Calculated properties

Task: estimate the LDA on r²SCAN+rVV10 geometries result for an isolated slab with 7 metal-atom layers built from bulk P21/c ZrO2 in the (010) orientation (uncovered surfaces) (remark: not checked against measurements).
Answer: surface energy (mean of both faces) 1.60 J/m2, energy relative to the bulk monoclinic (P21/c) phase 382.9 meV per cation and magnitude of the difference between its faces' vacuum levels 0.00 eV

Task: estimate the r²SCAN on r²SCAN+rVV10 geometries result for an unsupported 4-cation-layer HfO2 (001) slab cleaved from the centrosymmetric orthorhombic Pbcn phase (hkl relative to a 4.9 Å × 5.7 Å × 5.2 Å cell, unpassivated) (remark: not checked against measurements).
Answer: surface energy (mean of both faces) 1.78 J/m2, energy relative to the bulk monoclinic (P21/c) phase 871.3 meV per cation, energy of the crystal that it was cut from relative to the bulk monoclinic (P21/c) phase 92.7 meV per cation and magnitude of the difference between its faces' vacuum levels 0.00 eV

Q: What does PBEsol on r²SCAN+rVV10 geometries give for a free-standing (111) film of 5 cation layers cut from monoclinic (P21/c) Hf0.5Zr0.5O2 (Hf and Zr in alternate planes, in-plane lattice relaxed, with areas as cut, bare) (remark: not checked against measurements)?
A: The surface energy (mean of both faces) is 1.28 J/m2, the energy relative to the bulk monoclinic (P21/c) phase is 390.6 meV per cation and the magnitude of the difference between its faces' vacuum levels is 0.01 eV.